Calculated properties

r2SCAN predicts that a sulfur–indium defect pair (S_Ge–In_Ge) in diamond-cubic germanium (Fd-3m) (lowest-energy structure taken separately for each charge) has a defect relaxation volume for q = 0 of 14.9 Å3, a biaxial strain coefficient of the formation energy, (001) plane, tensile strain positive, charge state q = 0 of -87 meV/%, a strain derivative of the defect formation energy for uniaxial stress along [110] (tensile strain positive), charge state 0, minimum over defect orientations of -64 meV/% and a dE_f/dε for uniaxial stress ∥ [110] (ε > 0 in tension, q = 0, max. over orientations) of -21 meV/%.

LAK ΔSCF on r2SCAN geometries gives a Ga atom (with a share of the trapped electrons; neighbours O at 1.89, 1.90 and 1.90 Å; nearest metal Zn at 2.42 Å; 1.62 Å from the defect) at an O vacancy (charge 0; the missing O was bonded to 1 Ga and 3 Zn; nearest metals Zn at 1.6 Å, Ga at 1.6 Å, Zn at 2.4 Å, Zn at 2.4 Å and Ga at 3.2 Å) in amorphous gallium zinc oxide with an atomic Ga:Zn ratio of 1:5 (remark: not checked against measurements; a learned potential made the glass) a Ga 2p core-level binding energy shift relative to the Ga average in the defect-free film of -0.33 eV.